{"formula": "Y2ThSiON4", "sg": "I4/mcm", "xc": "G0W0 with the Bethe-Salpeter equation (from r2SCAN)", "calculated optical gap by G0W0 and the Bethe-Salpeter equation [eV]": 3.20, "energy of the lowest direct exciton by G0W0 and the Bethe-Salpeter equation [eV]": 3.20, "calculated binding energy of the exciton that the optical gap counts [eV]": 0.17}
{"formula": "Sn5Hf3O16", "sg": "No. 5", "xc": "G0W0 with the Bethe-Salpeter equation (from r2SCAN)", "calculated optical gap by G0W0 and the Bethe-Salpeter equation [eV]": 4.83, "energy of the lowest direct exciton by G0W0 and the Bethe-Salpeter equation [eV]": 4.90, "calculated binding energy of the exciton that the optical gap counts [eV]": 0.28}
{"formula": "AlSi2B4O6N4H", "sg": "No. 1", "xc": "G0W0 with the Bethe-Salpeter equation (from r2SCAN)", "remark": "estimated for the indirect exciton, with the direct one at 5.81 eV", "calculated optical gap by G0W0 and the Bethe-Salpeter equation [eV]": 5.04}
{"formula": "Ta3Ti4Al3Ca10Si10O50", "sg": "No. 2", "xc": "G0W0 with the Bethe-Salpeter equation (from r2SCAN)", "calculated optical gap by G0W0 and the Bethe-Salpeter equation [eV]": 4.28, "calculated binding energy of the exciton that the optical gap counts [eV]": 1.28}
{"formula": "2H-SiC", "sg": "P63mc", "xc": "G0W0 with the Wannier-Mott model (from r2SCAN)", "remark": "estimated for the indirect exciton, with the direct one at 5.35 eV, and with the binding by the Wannier-Mott model", "calculated optical gap by G0W0 and the Bethe-Salpeter equation [eV]": 3.46, "experiment": "band gap 3.2 eV (2H)"}
{"formula": "Ba4Na2O5", "sg": "No. 166", "xc": "G0W0 with the Bethe-Salpeter equation (from r2SCAN)", "calculated optical gap by G0W0 and the Bethe-Salpeter equation [eV]": 3.99, "energy of the lowest direct exciton by G0W0 and the Bethe-Salpeter equation [eV]": 4.05, "calculated binding energy of the exciton that the optical gap counts [eV]": 0.60}
{"formula": "MgBiSbO6", "sg": "No. 102", "xc": "G0W0 with the Wannier-Mott model (from r2SCAN)", "remark": "with the binding by the Wannier-Mott model", "calculated optical gap by G0W0 and the Bethe-Salpeter equation [eV]": 2.04, "energy of the lowest direct exciton by G0W0 and the Bethe-Salpeter equation [eV]": 2.04}
{"formula": "RbKHfO4", "sg": "No. 14", "xc": "G0W0 with the Bethe-Salpeter equation (from r2SCAN)", "calculated optical gap by G0W0 and the Bethe-Salpeter equation [eV]": 3.87, "energy of the lowest direct exciton by G0W0 and the Bethe-Salpeter equation [eV]": 3.91, "calculated binding energy of the exciton that the optical gap counts [eV]": 3.03}